Computed values

formula & system & theory & remark & shortest I–Ir bond length between adsorbate and surface [Å] \\
\hline
atomic I adsorbed on Si-terminated IrSi(011) (axes b < a < c) precovered with 19.1 Ir per nm² & 1.57 nm² cell & rev-vdW-DF2 & the surface itself rearranges & 2.69 \\